Simulation summary

LAK on r2SCAN geometries run on non-crystalline InGaZnO4, H atom (neighbours Ga at 1.68 Å (which has 4 O), In at 2.05 Å (5 O); nearest O at 2.49 and 2.50 Å) at an O vacancy holding two H (charge +1; as two H on metals; the missing O was bonded to 2 In, 1 Ga and 1 Zn; nearest metals Ga at 2.1 Å, In at 2.2 Å, Zn at 2.3 Å, In at 2.5 Å and Zn at 3.2 Å) (remark: a learned potential made the glass; the structure isn't a minimum in HSE06; this form is never the stable one in HSE06) finished: s-projected atomic spin population (PAW sphere) = 0.001 electrons
LAK on r2SCAN geometries run on amorphous gallium zinc oxide with an atomic Ga:Zn ratio of 1:5, H atom (neighbours Ga at 1.59 Å (which has 3 O), Zn at 1.82 Å (3 O); nearest O at 2.62 and 2.88 Å) at an O vacancy holding two H (charge +1; as two H on metals; the missing O was bonded to 2 Ga and 1 Zn; nearest metals Ga at 1.7 Å, Zn at 1.8 Å, Ga at 2.9 Å, Zn at 3.5 Å and Zn at 3.5 Å) (remark: a learned potential made the glass; this form is never the stable one in HSE06) finished: s-projected atomic spin population (PAW sphere) = 0.011 electrons
r2SCAN run on amorphous InGaZnO_x (In/Ga/Zn molar ratio 1/3/6), O atom (neighbours Ga at 1.80 Å (which has 3 O), Ga at 1.89 Å (4 O), Zn at 2.13 Å (4 O); 2.6 Å from the defect) at an O vacancy (charge +1; the missing O was bonded to 1 Ga and 3 Zn; nearest metals Ga at 1.8 Å, Zn at 1.9 Å, Zn at 2.1 Å, Zn at 2.6 Å and Ga at 3.1 Å) (remark: a learned potential made the glass; this form is never the stable one in HSE06) finished: s-projected atomic spin population (PAW sphere) = 0.011 electrons, p component of the local spin magnetization in the PAW sphere = 0.077 electrons
r2SCAN run on non-crystalline Ga2O3, H atom (no metal; nearest O at 2.28 and 2.31 Å) with the most spin in its sphere at interstitial H (charge 0; as unbonded H; nearest metals Ga at 2.4 Å, Ga at 2.4 Å, Ga at 2.5 Å, Ga at 2.7 Å and Ga at 3.0 Å) (remark: a learned potential made the glass; this form is never the stable one in HSE06) finished: s-projected atomic spin population (PAW sphere) = 0.342 electrons